Simulation summary

OH⁻ attack on the Si-O bond of Si(OH)2F-OH in water, 3 further explicit waters, etchant at 1 mol/L, associative path | DLPNO-CCSD(T)/CBS//B3LYP-D4 plus ωB97M-V/SMD solvation (remark: this method missed its lab check; the change with temperature is unreliable) | common logarithm of the transition-state theory (TST) rate per bond per second in 1 molar etchant at 80 °C 4.6
triniobium aluminide (Nb3Al) [Pm-3n], isolated 0.64 nm thick (111) slab, 9 atomic layers, both faces Al-terminated, 300 K, current along [1-21] | PBEsol + non-self-consistent spin-orbit coupling on rescaled r2SCAN geometries (remark: not checked against measurements) | ballistic conductance divided by width (Gb/W) 3.59 G₀/nm | ballistic conductance per unit area 0.439 ×10¹⁵ S/m² | bulk-normalized ballistic conductance per area 0.466 | fraction of bulk conductivity at the same constant scattering time 0.368
the aqueous reaction H2O + Zn(OH)(TeH)(H2O)2 → Zn(OH)2(H2O)2 + TeH2, undissociated molecules at 1 mol/L in pure water, no explicit solvent | PBE0-D3(BJ)/SMD//B3LYP-D4 (remark: checked against only a few measurements) | reaction free energy at 25 °C 78.7 kJ/mol
nickel (Ni) [Fm-3m], in shear on (111) along [1-10], other stresses relaxed | PBEsol | net magnetic moment of the 1-atom cell under a shear strain of 14% 0.61 μB | net magnetic moment of the 1-atom cell under a shear strain of 15.8% 0.61 μB | net magnetic moment of the 1-atom cell under a shear strain of 17.5% 0.60 μB
bilayer of a-Al2O3 on top of a-In3GaZn2O8, O atom (bonded to 1 Ga at 1.84 Å, 1 Zn at 1.96 Å and 1 In at 2.05 Å; 1.5 Å from the defect's centre; 5.9 Å into the amorphous In3GaZn2O8 from the interface) at an O vacancy (charge 0; 6.8 Å into the amorphous In3GaZn2O8 from the interface) in a stack | r2SCAN ΔSCF on HSE06 geometries (remark: atoms' shifts narrowly missed their lab check; one small model of the interface; includes a wider rearrangement of the stack; atoms move off their sites) | ΔEB(O 1s) referenced to the average line position inside the a-In3GaZn2O8 layer without the defect -0.02 eV
divanadium nitride (V2N) [P-31m], iron replacing vanadium | PBEsol on r2SCAN geometries | Fe magnetic moment 1.59 μB
amorphous In-Zn-O with In:Zn = 2:1, In atom (with a share of the trapped electrons; neighbours O at 2.12, 2.14, 2.21, 2.21 and 2.38 Å; nearest metal In at 2.81 Å; 4.39 Å from the defect) at interstitial H (charge -1; as a hydroxyl; nearest metals In at 2.4 Å, In at 2.5 Å, In at 2.6 Å, Zn at 2.6 Å and In at 2.9 Å) | LAK on r2SCAN geometries (remark: such values missed their lab check, which had only other elements; a learned potential made the glass; the structure isn't a minimum in HSE06; it may ionize in a larger cell; metals trap two of the electrons, and in HSE06 such forms are almost never as stable as charge +1; includes a lasting rearrangement of the glass) | quadrupole coupling constant C_Q of ¹¹⁵In 131 MHz | EFG asymmetry parameter η 0.25
reaction Ru(acac)2(CO)2* → Ru(CH3C(O)CC(CH3)O)(acac)(CO)2* + H* on Al-terminated RuAl(100) precovered with 14.9 Al per nm², 1.61 nm² cell, acac: acetylacetonate | RPBE//rev-vdW-DF2 (remark: the layer is metastable; the clean surface was searched harder than the layer; it binds differently on the clean surface) | change in apparent activation energy relative to the clean surface, both measured from the gas phase 2.75 eV
bilayer of GaSe-type Ga2SSe (Se-Ga-Ga-S from the bottom) on GaSe in AbbA AbbA stacking, sites lettered from the bottom, anions in capitals, strained to a common lattice | rev-vdW-DF2 (remark: not checked against measurements) | dipole potential step (upper vacuum relative to lower vacuum) -265.4 mV
luzonite Ga0.75Al0.25As [P-43m], barium replacing aluminum, an ordered alloy | r2SCAN with HSE06 band edges (remark: this method missed its lab check) | maximum stable charge state 1 e | lowest stable charge state -1 e
Ru(0001)-p(2×2)-O (θ = 1/4, hcp sites), C atom (bonded to H, 2 C and Mo; one of 2 alike) of intact adsorbed Mo(C6H6)2, coverage 0.99 per nm² | PBEsol ΔSCF on r2SCAN+rVV10 geometries (remark: its lab check passed, but had no case like this; partly dissociated, with a bond stretched by over 18%; at best metastable, as a reacted form is lower; a bond of the surface opens) | binding energy of the C 1s photoemission line (zero at the Fermi level, calibrated using one measured line) 284.01 eV
Si-O bond breaking by HF2⁻(aq) in SiO2 modeled as a Si(OH)2F-OSiH3 cluster, 1 further explicit water, etchant at 1 mol/L, associative path | ωB97M-V/SMD//B3LYP-D4 (remark: this method missed its lab check; with so few waters the separated reactants lie too high, so the etchant seems too reactive) | ΔE_elec of the reactant complex vs. separated reactants -51.2 kJ/mol | ΔE_elec of TS1 (Si-F formation) vs. separated reactants -46.9 kJ/mol | electronic energy ΔE of the addition intermediate referenced to the free reactants -62.5 kJ/mol | E_elec(TS2, Si–O breaking and H transfer) − E_elec(separated reactants) -32.1 kJ/mol | electronic energy ΔE of the product complex referenced to the free reactants -82.1 kJ/mol
α-aluminum oxide, carbon replacing aluminum complexed with germanium replacing aluminum, charge +1, spin 1/2, about C3 symmetry, nucleus: Al with 6 O at 1.88 to 1.96 Å, 2.75 Å from the atom with the most spin | PBEsol on HSE06 geometries | aluminum-27 nuclear quadrupole coupling eQV_zz/h 1.63 MHz | atomic spin population (Voronoi partitioning) 0.013 electrons
O-vacancy center plus extra F in the near-interface region of the HfO2/Si(001) structure, 6.5 Å into the amorphous HfO2 from interface 1, the upper (001) face of Si against HfO2 | r2SCAN (remark: one site in one model; a lower structure may be missing; not checked against measurements) | passivation energy E_pass vs. molecular F2 (EF = Ev + Eg/2 of Si, exothermic if negative) -5.83 eV | passivation energy with HF, releasing 1/2 H2 (negative if exothermic, Fermi level at Si midgap) -3.01 eV
TiN(111) with a complete NH monolayer at the would-be N positions, surface N atom (bonded to H and 3 Ti, and to Ti of the adsorbate; donating an H bond to I; 0.1 Å above the adsorbate-free surface's top heavy atom; one of 2 alike) beside the adsorbed product of the step N-H* + TiI4 → N-TiI3* + HI, coverage 1.08 per nm² | r2SCAN ΔSCF on r2SCAN+rVV10 geometries (remark: its lab check passed, but had no case like this; an idealized termination; the product may have lower forms) | binding energy of the N 1s photoemission line (zero at the Fermi level, calibrated using one measured line) 396.98 eV | N 1s relative binding energy (substrate line set to zero) -0.24 eV | initial-state component of the N 1s binding energy shift with respect to the substrate line -0.64 eV | final-state contribution to the N 1s core-level shift relative to the substrate peak 0.40 eV
Si diffusion along the coincidence interface of Mo(110) with Si-terminated 3C-SiC(111), matched at 6:5 surface cells, rotated by 19.5°, SiC strained by 2.3% and 0.2% | RPBE (remark: the same calculation in r2SCAN missed its lab check; an idealized interface) | substitutional silicon energy relative to the most stable silicon state there 0.00 eV
the reaction AlCl2I* → AlCl2* + I* on Al-terminated D023-ZrAl3(110) | r2SCAN+rVV10//rev-vdW-DF2 (remark: the same calculation in rev-vdW-DF2 missed its lab check; the saddle is mainly another motion than the bond's breaking) | Ea from the adsorbed reactant 0.05 eV | Ea,app (from the gas-phase reactant) -2.41 eV
MgO [Fm-3m], B on Mg's site next to Na on Mg's site, charge -1, spin 1/2, about Cs symmetry, nucleus: O with 1 B at 1.52 Å, 4 Mg at 2.08 to 2.44 Å and 1 Na at 2.19 Å, 1.52 Å from the atom with the most spin, mean of 2 alike | HSE06 | spin-up minus spin-down p occupation in the atom's PAW sphere 0.019 electrons
ordered AlSb0.5As0.5 [P-4m2], cobalt interstitial, an ordered alloy | DD-RSH-CAM (remark: a lower state may be missing; a further charge may be stable; this method missed its lab check) | lowest stable charge state 0.00 e
CHOH on Mo(110) with 1.7 preadsorbed (CH3)3CN per nm², 1.75 nm² cell | optB88-vdW//rev-vdW-DF2 (remark: the same calculation in rev-vdW-DF2 missed its lab check on clean surfaces) | energy of formation from CH4(g), H2O(g) and H2(g) 0.94 eV
SiH4 adsorbed on the Si-terminated Mo3Si(110) surface pre-covered by 8.9 Cl nm⁻², 1.35 nm² cell | r2SCAN+rVV10//rev-vdW-DF2 (remark: the same calculation in rev-vdW-DF2 missed its lab check on clean surfaces; it binds differently on the clean surface) | adsorption energy penalty vs. the clean surface (positive = weaker binding) 1.27 eV
hydroxylated bixbyite In2O3(111), with 3.4 bridging OH per nm², etch step *In + *OH + HCl(g) + H2O(g) → *In-Cl + H2O(g) + H2O(g) (HCl turning OH into H2O, with H2O as the proton's relay), 1.78 nm² cell | RPBE//r2SCAN+rVV10 (remark: not checked against measurements; a higher saddle may lie on the way; includes a rearrangement after desorption; no saddle was found; the barrier from the intact adsorbed state is unknown) | effective activation energy Ea,eff (largest rise from any state to any subsequent state, desorption included) 0.47 eV
otherwise clean InAs(110), reaction Ga(CH3)2* → GaCH3* + CH3* (decomposition of an adsorbed fragment; the group's CH3 moves to a surface In atom that is bonded to its site, and its Ga atom bonds to a surface As atom that is two bonds from its site) at two bonded surface atoms (In-CH3 and As-Ga(CH3)2), 1.57 nm² cell | r2SCAN+rVV10 | Bader charge of reacting As (TS) -0.89 e | Bader charge of reacting In (TS) 0.87 e | Bader charge of reacting Ga (TS) 1.02 e | Bader charge of reacting C (TS) -0.48 e
disilicon dinitride oxide (Si2N2O) [Cmc21], phosphorus replacing silicon complexed with phosphorus replacing silicon, charge 0, C1 symmetry, local vibrational mode: the 2nd highest of 2, mostly of atoms other than the defect's P, in a phonon gap | RPBE at r2SCAN's lattice (remark: its lab check passed, but had no case like this) | harmonic frequency 851 cm^-1